Simulation summary

compound; space group; case; theory; remark; result
Nb; Im-3m; randomly placed interstitial F atoms, N_defects/N_sites = 6.0/100; PBEsol; -; "typical nearest-neighbor distance d(F–F) 4.14 Å; typical separation of F from its nearest Nb neighbour 2.08 Å; typical nearest-neighbor distance d(Nb–Nb) 2.76 Å"
diamond(111), with one H on each top C atom; -; etch step (*C)3CH + CF3(g) → (*C)3C• + CHF3(g) (CF3• taking H), 0.88 nm² cell; transition-state theory on HSE06-D3(BJ)//r²SCAN+rVV10 with a CCSD(T) cluster correction; "this method missed its lab check on barriers; semilocal DFT tends to lower or remove radicals' barriers"; "log₁₀ of the barrier-crossing rate (s⁻¹ per free site) from the gas phase at 25 °C and 1 Torr -1.3; log₁₀ of the barrier-crossing rate (s⁻¹ per free site) from the gas phase at 250 °C and 1 Torr 0.3; log₁₀ of the barrier-crossing rate (s⁻¹ per free site) from the gas phase at 600 °C and 1 Torr 1.3; log10 of the forward rate constant (s⁻¹) at 25 °C, starting from the adsorbed reactant 6.9; log10 of the forward rate constant (s⁻¹) at 250 °C, starting from the adsorbed reactant 9.0"
low quartz (SiO₂); -; complex of an aluminum-on-silicon substitution and interstitial lithium, charge +1, spin 1/2, about C1 symmetry, nucleus: O with 1 Si at 1.69 Å and 1 Al at 1.82 Å, with the most spin; HSE06; HSE06, which gave the structure, may spread the hole too far; "¹⁷O HFC principal value Aii (lowest in magnitude) 71.0 MHz; principal component of A(¹⁷O) with the second-largest magnitude 71.4 MHz; largest-magnitude principal value of the ¹⁷O hyperfine tensor -284 MHz; core-polarization contribution to the ¹⁷O isotropic hyperfine coupling constant 98.8 MHz"
NH-terminated TiN(111) (1 ML of NH on the sites of the next N layer); -; O atom (bonded to C) of intact adsorbed CO, surface concentration Γ = 1.08 nm⁻²; RPBE ΔSCF on r²SCAN+rVV10 geometries; "its lab check passed, but had no case like this; an idealized termination; a bond of the surface opens; the hole is probably overscreened in this small cell"; binding energy of the O 1s photoemission line (zero at the Fermi level, calibrated using one measured line) 533.60 eV
In-Ga-O in the amorphous phase (In:Ga at. ratio 1:1); -; "In atom (neighbours O at 2.06, 2.10, 2.16 and 2.21 Å; H at 1.80 Å; nearest metal Ga at 3.14 Å; 1.8 Å from the defect) at an O vacancy holding two H (charge 0; as two H on metals; the missing O was bonded to 3 In and 1 Ga; nearest metals In at 1.9 Å, In at 2.1 Å, Ga at 2.4 Å, In at 2.5 Å and In at 3.9 Å)"; r2SCAN; "such values missed their lab check, which had only other elements; a learned potential made the glass"; "C_Q(¹¹⁵In) -183 MHz; electric field gradient asymmetry parameter 0.57"
CHCHCC(ads) → C₂H₂(ads) + C2(ads) on mixed-terminated (Co/Si) CoSi₂(110); -; -; RPBE//rev-vdW-DF2; not checked against measurements; ΔEr (each adsorbed species calculated separately) 0.19 eV
4H-SiC; P6₃mc; complex of a boron-on-silicon substitution and a germanium-on-silicon substitution, 4H polytype, charge 0, spin 1/2, on the hexagonal site of Si and the hexagonal site of Si, about C1 symmetry, nucleus: C with 4 Si at 1.88 to 1.89 Å, 2.96 Å from the atom with the most spin; HSE06; -; "A_iso(¹³C) 13.3 MHz; anisotropic ¹³C HFC A_aniso (A∥ = A_iso + 2A_aniso) 4.69 MHz; Voronoi spin population of the atom 0.042 electrons; net s-electron spin within the atom's projector augmented-wave sphere 0.003 electrons; atomic p spin population ρp (PAW sphere) 0.025 electrons"
In-Ga-O in the amorphous phase (In:Ga at. ratio 2:1); -; O atom (bonded to 4 In at 2.07 to 2.31 Å), defect-free, melt-quenched sample 5; LAK on r²SCAN geometries; "such values missed their lab check; a learned potential made the glass"; oxygen-17 quadrupolar coupling C_Q 2.36 MHz
wurtzite GaN with Mg on 16.7% of the cation sites and Si on 16.7% of the cation sites; -; (0001) film at 0% biaxial strain, one quasi-random Ga32Mg8Si8N48 cell, lowest unconstrained path found for polarization reversal in 48 formula units; r2SCAN; not checked against measurements; ferroelectric switching barrier 95.9 meV per formula unit
LiNbO3-type LiTaO₃; -; interstitial gold; DD-RSH-CAM; "a further charge may be stable; a lower state may be missing; the guest may have taken a host atom's site; this method missed its lab check"; "most positive stable charge 5 e; lowest thermodynamically stable charge state 0.00 e"
beta-Si3N4; P63/m; Cd on Si's site, charge -2; HSE06; its small supercell probably lowers the symmetry; "interatomic separation r(Cd-N) for the 2 N atoms closest to Cd 2.06 Å; k_stretch(Cd–N) for the 2 nearest N atoms 12.4 eV/Å²; distance from Cd to each of its 3rd to 4th closest N neighbors 2.09 Å; spring constant for stretching between cadmium and the 3rd to 4th closest nitrogen atoms 11.0 eV/Å²"
Ga₃AlP₄; P-43m; gold-on-gallium substitution, atomically ordered alloy; DD-RSH-CAM; -; PL FWHM (300 K, hole capture, initial charge -2) 0.24 eV
GaSb (F-43m) with S on 3.12% of the Sb sites (5.5×10²⁰ cm⁻³); -; periodic array of neutral dopants, at the undoped r2SCAN+rVV10 lattice; r2SCAN; "not checked against measurements; rough, as the carriers share unlike valleys"; theoretical Eg(strained) − Eg(unstrained) for the dopant-induced lattice strain alone 0.031 eV
pristine Al(111); -; "surface Al atom (bonded to H and 8 Al; 0.3 Å above the adsorbate-free surface's top heavy atom) beside the adsorbed product of the step SiH4 → SiH3* + H*, surface concentration Γ = 0.91 nm⁻²"; PBEsol ΔSCF on r²SCAN+rVV10 geometries; "its lab check passed, but had no case like this; the product may have lower forms"; "binding energy of the Al 2p3/2 photoemission line (zero at the Fermi level, calibrated using one measured line) 72.49 eV; ΔBE(Al 2p3/2) vs. the substrate peak -0.16 eV"
diamond cubic Si; -; complex of a platinum substitutional and a tin substitutional, charge +1, spin 1/2, about Cs symmetry, nucleus: Pt with 3 Si at 2.34 to 2.35 Å and 1 Sn at 2.59 Å, part of the defect, 2.35 Å from the atom with the most spin; r²SCAN on HSE06 geometries; "transition-metal guests' couplings missed their lab check; much of the isotropic part may be the PAW potential's error; the orbital term is left out, and may be large; in a test radical the isotropic part was over 25% off the all-electron value"; A_iso(¹⁹⁵Pt) -298 MHz
amorphous In-Ga-Zn oxide (In:Ga:Zn = 10:1:1); -; "O atom (bonded to 4 In; 3.26 Å from the defect) at interstitial H (charge +1; as a hydroxyl; nearest metals In at 2.5 Å, In at 2.6 Å, In at 2.6 Å, In at 2.8 Å and In at 3.1 Å)"; r2SCAN; "such values missed their lab check; a learned potential made the glass; includes a lasting rearrangement of the glass"; "oxygen-17 quadrupolar coupling C_Q 4.13 MHz; electric field gradient asymmetry parameter 0.21"
unsupported (110) nanosheet of 10 cation layers taken from cubic rock-salt ZnO (Fm-3m); -; 2 by 2 cell, each surface having taken up 3 HF for every 51 Å²; r²SCAN on r²SCAN+rVV10 geometries; not checked against measurements; "surface energy γ (mean of both faces, relative to the crystal and free HF at 0 K) -0.48 J/m^2; E − E(bulk P63mc wurtzite + free HF) at 0 K 126.1 meV per cation; energy of the crystal that it was cut from relative to the bulk wurtzite (P63mc) phase 203.3 meV per cation; integral adsorption energy per HF, starting from the uncovered film (negative for exothermic uptake) -2.392 eV"
TiAlN2; I41/amd; He trapped at a vacancy of Al, He next to 6 N and 4 Al, one Ti atom moved from its own site to a site of Al; r²SCAN+rVV10 on rescaled r²SCAN geometries; "not checked against measurements; the lone vacancy reconstructs, with one Ti atom moved from its own site to a site of Al"; "interstitial He–vacancy binding energy without zero-point correction (positive = attractive) 4.03 eV; energy released when the vacancy captures an interstitial He atom (positive if exothermic, with r²SCAN zero-point correction) 4.08 eV"
Ge(111) with a monolayer of H (one on each outermost Ge atom); -; etch step F2(g) → F (on a further Ge) + F (on the site's own Ge), with the surface's Ge-Ge and Ge-Ge (the named bond) parted, and Ge-H formed (the first reaction of F2 near the Ge-Ge back bond of (*Ge)3GeH), 1.25 nm² surface cell; r²SCAN+rVV10; "this method missed its lab check on barriers; another bond may react more easily; no saddle was found"; activation energy barrier with the start of the path taken as zero 0.00 eV
surface reaction Si₂H₆* → SiH₃SiH₂* + H* on silicon-terminated TaSi₂(10-12) precovered with 7.9 CH₃/nm²; -; surface cell area 1.53 nm²; rev-vdW-DF2; "the layer has a lower arrangement that the search missed; the layer rearranges into a higher form than its reference, and a lower one may exist; the barrier may be too low, as DFT didn't follow the whole path"; "TS Si···H distance (bond cleavage) 2.08 Å; modulus of the imaginary harmonic frequency of the transition structure on a rigid slab 116 cm^-1; net Bader charge of the adsorbate at the transition state -0.75 e; zero-point energy correction to the forward activation energy -0.06 eV"
Mo(110) with half a monolayer of O adsorbed at three-fold hollows in a (2×1) pattern; -; "O atom (in C9H21O3Ti; bonded to C and Ti, and to Mo of the surface) of reacted Ti(OiPr)4 (split into C9H21O3Ti (on Mo and O) and C3H7O (on Mo)), surface concentration Γ = 0.55 nm⁻²"; RPBE ΔSCF on r²SCAN+rVV10 geometries; "its lab check passed, but had no case like this; other products may be lower"; binding energy of the O 1s photoemission line (zero at the Fermi level, calibrated using one measured line) 531.17 eV
Ti–O bond cleavage by F⁻ in the titanium silicate cluster model Ti(OSiH₃)₂(OH)-OSiH₃ in aqueous solution; -; with 3 extra explicit water molecules and 1 M etchant, route where the new group first attaches to the metal; ωB97M-V/SMD//B3LYP-D4; "this method missed its lab check; includes the metal's uptake of water; the metal may hold too few waters; forms with a further bridge, which can be much lower, were left out"; "E_elec(RC) rel. to isolated reactants -69.9 kJ/mol; ΔE‡_el (separated reactants → TS1, Ti-F bond formation) -43.7 kJ/mol; electronic energy of the first intermediate (bond intact, new non-water ligand on the metal) relative to the separated reactants -102.7 kJ/mol; TS2 electronic energy (H transfer, vs. free reactants) -61.7 kJ/mol; electronic energy of the second intermediate (bond intact, new non-water ligand on the metal) relative to separated reactants -81.5 kJ/mol; Eel(product complex) − Eel(separated reactants) -83.6 kJ/mol"
gas-phase proton-transfer reaction W(NH₂)₃F₃ + NH₃ → W(NH₂)₄F₂ + HF; -; -; PW6B95-D3(BJ)//ωB97X-D3(BJ); the same calculation in ωB97M-V missed its lab check on transition metals' reaction enthalpies; heat of reaction ΔH at 298 K 84.6 kJ/mol
Cu; Fm-3m; Co-F pair (Co on Cu's site and F on Cu's site), separated by 2.09 Å, their lattice sites by 2.53 Å, 4 host atoms adjacent to both, 108-site supercell; RPBE on rescaled r²SCAN geometries; the same calculation in r2SCAN missed its lab check on indium's pairs in Cu and Ag; binding energy Eb (positive values indicate an attractive interaction) 0.015 eV